Computed values

Calculations on the carbon–antimony complex (C_Si–Sb_Si) in diamond cubic Si (charge 0, spin 1/2, about C3v symmetry, nucleus: Si with 4 Si at 2.36 Å, 8.08 Å from the atom with the most spin, mean of 3 alike) with HSE (remark: the isotropic part lacks core polarization) yield a ²⁹Si principal hyperfine coupling constant (smallest in magnitude) of -19.3 MHz, a ²⁹Si hyperfine parameter A_2 (principal values ordered by magnitude) of -20.0 MHz and a ²⁹Si A-tensor eigenvalue of greatest magnitude of -23.2 MHz.